Computed values

Pb5C3Ge2 (P3m1), at 1 GPa by DFT (LDA) => V/N 21.1 Å³ per atom
PdPtGeSi (Pm, #6), +1% biaxial strain parallel to (001) by DFT-PBE => V/N 16.3 Å³ per atom
BeZnS$_{2}$ (P3m1, #156) by MACE-MPA-0 (machine-learned potential) => single-crystal elastic constant C44 32.15 GPa, Poisson's ratio (Voigt–Reuss–Hill average) 0.288, v$_{L}$ (polycrystal) 6.296 km s⁻¹, polycrystalline transverse sound velocity 3.433 km s⁻¹, Debye characteristic temperature from elastic data 440.4 K
MgZnO$_{2}$ (R3m, #160) by rigid-ion Morse (force field) => isotropic shear modulus μ (Hill approximation) 33.74 GPa, Hill-averaged Young's modulus 93.45 GPa, single-crystal elastic constant C11 203.1 GPa, single-crystal elastic constant C12 110.2 GPa, single-crystal elastic constant C13 93.14 GPa, single-crystal elastic constant C33 219.8 GPa
SnSi$_{4}$Ge$_{5}$ (R3m, #160), uniaxially strained by -0.8% along [0001] by DFT-PBE => electronic density of states near the Fermi level (within about 0.2 eV) 0.058 states/eV per atom
Ca2LaRuO6 (R-3), lattice fixed to that of Sr2LaRuO6 by HSE06@PBE => maximum spin magnetic moment on a single atom 2.017 μB
In$_{5}$Al$_{2}$P$_{4}$As$_{3}$ (R3m, #160) by GFN1-xTB (tight binding) => single-crystal elastic constant C44 16.66 GPa
fcc nickel by DFT (LDA) (remark: doubtful) => magnetic moment 0.58 μB/atom; vs experiment: saturation moment per atom 0.61 μB (fcc, 298 K)
Sr$_{4}$MgTi$_{3}$O$_{10}$ (I$\bar{4}$m2, #119) by TPSS => electronic density of states near the Fermi level (within about 0.4 eV) 0.290 states/eV per atom
LaBiAl$_{2}$O$_{6}$ (P4/mmm, #123) by DFT-r2SCAN => effective mass of electrons 0.44 mₑ
WMo$_{3}$S$_{6}$Se$_{2}$ (Cm, #8), P = 1.5 GPa by TASK => effective mass of electrons 0.62 mₑ
clausthalite (lead selenide) by DFT (LDA) (remark: doubtful: differences from other cells or methods may come from unequal k-meshes, smearings or other settings; without LO-TO splitting) => highest phonon wavenumber at q = 0 (without LO–TO splitting) 62 cm^-1; vs experiment: zone-centre TO phonon 44 cm⁻¹ (NaCl type, 77 K)